Computed values

Compound  System  Method  Remark  Result
polar Pca2₁ HfO2 containing Sr on 3.12% of cation sites together with compensating O-site vacancies on 1.56% of O sites  zero external stress, random alloy modelled by one Hf31SrO63 SQS  r2SCAN+rVV10  -  average Bader charge per Sr atom 1.59 e; average Bader charge per Hf atom 2.73 e; average Bader charge per O atom -1.37 e
polar orthorhombic ZrO2 (space group Pca2_1) with 12.5% of the cations replaced by Sc and 12.5% by Nb  0 GPa, Zr24Sc4Nb4O64 quasirandom supercell, single configuration, single domain, 1-axis on the long axis, 3-axis on the polarization vector as defined from cubic fluorite  r2SCAN+rVV10  not checked against measurements  elastic constant C44 84 GPa; elastic constant C55 84 GPa; elastic constant C66 121 GPa
isolated system of one neutral aluminum atom and one neutral mercury atom  μ < 0 if Hg is δ−, lowest-energy electronic solution found  scalar-relativistic r2SCAN  -  dipole moment at a separation of 2 Å 0.62 D; dipole moment at a separation of 2.2 Å 0.60 D; dipole moment at a separation of 2.4 Å 0.57 D; dipole moment at a separation of 2.6 Å 0.54 D
S at a Σ = 19 (116)[1-10] symmetric tilt GB in body-centred cubic Mo  solute replacing Mo at 0.9 Å from the GB plane, coverage of 1 atom per 0.61 nm²  r²SCAN  this method missed its lab check  segregation energy from substitutional solution in bulk molybdenum (negative when the solute is bound) -2.55 eV
hydroxylated (-111) surface of monoclinic HfO2 with 2.3 terminal and 2.3 bridging OH groups per nm²  Cl atom (bonded to Ti, and to Hf of the surface; one of 2 alike) of intact adsorbed TiCl4, surface coverage 0.76 nm⁻²  HSE06 ΔSCF on r2SCAN+rVV10 geometries  its lab check passed, but had no case like this; a bond of the surface opens  E_B(Cl 2p3/2) (adsorbate-free surface E_vac = 0, calibrated to one experimental line) 203.93 eV
low-density amorphous InGaZnO4 (5.24 g/cm³)  12 O atoms (those within 4 Å of the defect) at an O vacancy (charge 0; the missing O was bonded to 1 In, 1 Ga and 2 Zn; nearest metals Ga at 1.5 Å, In at 1.9 Å, Zn at 2.4 Å, Zn at 2.5 Å and Zn at 3.6 Å)  r²SCAN  not checked against measurements; a learned potential made the glass  mean O 1s ΔBE (initial state, same atoms, defective minus defect-free) 0.00 eV
reaction AlH3Cl(a) → AlH3(a) + Cl(a) on Al-terminated γ-TiAl(110)  -  harmonic transition-state theory on RPBE//rev-vdW-DF2  the saddle has no imaginary mode on a rigid slab  lg(k_rev/s⁻¹) at 300 °C, site-normalised, unit coverages 11.1
isolated system of one neutral zinc atom and one neutral palladium atom  state: lowest found, energy reference: free atoms  scalar-relativistic MP2  not checked against measurements  two-body interaction energy at 1.2 Å separation 57.79 eV; two-body interaction energy at 1.3 Å separation 36.05 eV; two-body interaction energy at 1.4 Å separation 21.95 eV; two-body interaction energy at 1.5 Å separation 12.98 eV; two-body interaction energy at 1.6 Å separation 7.301 eV; two-body interaction energy at 1.8 Å separation 1.480 eV
gaseous AlMe2(NHMe)  name: dimethyl(methylamido)aluminium  PBE0-D3(BJ)//ωB97X-D3(BJ)  -  IE_v 8.59 eV
cubic gallium arsenide  Sr substituting for Ga, 1E20 defects/cm3 of charge -1, Sr relaxes away from the ideal site, phonon scattering by carriers not included  r2SCAN + T-matrix and Boltzmann transport  this method missed its lab check on dopants that give free carriers; the defect's scattering is probably a little low; rough, as an atom is too loosely held to be harmonic  phonon thermal conductivity at room temperature with defect-induced force-constant changes but no mass difference 16.7 W/(m K)
gas-phase reaction GeH3(OiPr) → GeH3 + OiPr  -  r2SCAN-D4//PBE0-D3(BJ)  not checked against measurements  bond strength as the dissociation enthalpy at T = 298 K 341.0 kJ mol⁻¹
clean Ru(0001)  reaction HfCp(NMe2)3 → Hf(C5H5)(NMe2)2* + NMe2* (HfCp(NMe2)3 = (cyclopentadienyl)tris(dimethylamido)hafnium) at a full inhibitor layer of 1,3-dimethylimidazol-2-ylidene (bound by IMe → C5H7N2* + ½ H2; 3.8 per nm²), less one molecule per cell,, 1.57 nm² slab cell, gas phase at 10 Pa  transition-state theory on optB88-vdW//r2SCAN+rVV10  not checked against measurements; a product has no bond to the surface, and might desorb; the product can fall back, so it assumes a further step that takes 1 s; with estimated vibrations  log10 of the net rate per site in s⁻¹ at 150 °C, for this reaction in the absence of competing ones -27.9; log10 of the net rate per site in s⁻¹ at 250 °C, for this reaction in the absence of competing ones -26.4; log10 of the net rate per site in s⁻¹ at 350 °C, for this reaction in the absence of competing ones -25.4